Computed values

| compound | case | method | remark | result |
|---|---|---|---|---|
| bare amorphous InGaZnO4 | C atom (bonded to H and 2 O) of intact adsorbed HCOOH, coverage 0.86 per nm² | HSE06 ΔSCF on r2SCAN+rVV10 geometries | not checked against measurements; one small patch, and a learned potential made the glass; at best metastable, as a reacted form is lower; less sure, as electrons probably drifted into a level that the hole pulls down | ΔBE(C 1s) vs. C bonded to H and 2 O in HCOOH(g) -0.37 eV |
| α-cristobalite SiO2(101) with 4.9 single silanols per nm² | band of the O-H stretch of weakly hydrogen-bonded OH bonded to Si (the lower in wavenumber of 2 such; one mode per cell) at the reacting site before the step O-MoCl4* + H2O → O-MoCl3(OH)* + HCl (earlier: MoCl5 binds at O-H and loses Cl as HCl), 1.6 nm² cell | r2SCAN+rVV10 | - | mean bond distance of the stretching bonds 0.969 Å; Cartesian interatomic force constant along the bond 45.5 eV/Å²; hydrogen-bonding distance r(H···Cl) 2.28 Å |